r2SCAN+D3(BJ) gives In4S2Se3Te (Pm) (at 3 GPa) a volume of 24.5 Å³/atom. DFT (PBEsol) predicts that Pt2Te3 (R-3m) has a calculated band gap of 0.00 eV. PET-OMat-S (machine-learned potential) gives AlPS$_2$Se$_2$ (P1) a volume of 25.9 Å³/atom. PET-OMAD-S (machine-learned potential) predicts that Sr2AgBi (P4/mmm) (started as P4/mmm (form 1)) has a shear modulus (Hill average) of 13.98 GPa, a Young's modulus (Hill average) of 36.53 GPa, an elastic constant C11 of 41.29 GPa, an elastic constant C12 of 27.29 GPa, an elastic constant C13 of 22.11 GPa and an elastic constant C33 of 58.35 GPa.